Calculations on an O vacancy near the interface of SiO₂ on Si₀.₅Ge₀.₅(001) strained to Si (2.0 Å into the amorphous SiO2 from interface 1, total charge 0, reaction: Si-Si + H2 → Si-H + H-Si) with r²SCAN+rVV10 (remark: one path at one site in one model; may include a change elsewhere in the stack; not checked against measurements) yield a formation energy of the initial state from the neutral site and gas-phase H₂ of 0.11 eV, a transition-state energy, E_TS, with the bare neutral site and H₂ in the gas phase as the energy zero of 1.93 eV and a final-state energy relative to the isolated neutral site and gas-phase H₂ of -0.39 eV.
Calculations on an O vacancy near the interface of Al2O3 on cation-terminated In0.5Ga0.5As(001) (2.0 Å into the amorphous Al2O3 from interface 1, the upper cation-terminated (001) face of In0.5Ga0.5As against Al2O3, total charge 0, reaction: the O vacancy + H2 → 2 H on its cations) with r²SCAN+rVV10 (remark: one path at one site in one model; not checked against measurements) yield a formation energy of the initial state from the neutral site and gas-phase H₂ of -0.11 eV, a transition-state energy, E_TS, with the bare neutral site and H₂ in the gas phase as the energy zero of 0.57 eV and a final-state energy relative to the isolated neutral site and gas-phase H₂ of -1.20 eV.